Calculated properties

HfSnS3 (Cmc21); HSE06, on the structure from r2SCAN+rVV10; ε_∞ (HSE06) 8.73
BaAl2VO6 (Cmc21); r2SCAN+U; crystal density 4.23 g cm⁻³; energy above the lowest-energy combination of other phases 122 meV per atom
CuSiPS (R3m), (11-20) surface; r2SCAN+rVV10; specific surface energy 0.85 J m-2
ZnAlAsSe (P3m1); DD-r2SCANH with spin-orbit coupling; calculated VBM–CBM gap 2.62 eV
Zr6N7 (R-3); DFT (r2SCAN); total magnetic moment per atom 0.00 μB/atom
SrLaTa2O3N3 (Pmc21); hybrid DFT (HSE06); calculated VBM–CBM gap 2.44 eV
SrY5P2S4 (P63/mmc); DFT (r2SCAN); ΔH_f -2.19 eV atom⁻¹
RuIr4Te6Se4 (C2/m); r2SCAN+rVV10; crystal density 9.62 g cm⁻³; energy above the lowest-energy combination of other phases 38 meV per atom; E_coh 4.56 eV atom⁻¹
MgAl4Te7 (P1); HSEsol, of the electrons alone, at long wavelengths; birefringence 0.035; refraction index 2.676
CsPt9AgGeSb2 (Amm2); phonons alone in r2SCAN, at 300 K; r2SCAN electron mean free path at 300 K 6.8 nm
PbSn3Se4 (P21/m), temperature: 900, bands: hse06; Boltzmann transport at a constant relaxation time (r2SCAN's bands fitted to HSE06's, with spin-orbit coupling); undoped Seebeck coefficient at 900 K -224 uV/K
Mg2SbN (P63/mmc); DFT (r2SCAN); calculated VBM–CBM gap 0.00 eV